A (11-20)-oriented surface of AlGa2P2As (P3m1, trigonal) (7.9-Å-thick slab) was studied in PBE+D3(BJ), where its computed band gap equals 1.25 eV. Within PBE0@PBE, Li2ZnGe2O6 (P2) is found to have a computed band gap of 5.41 eV.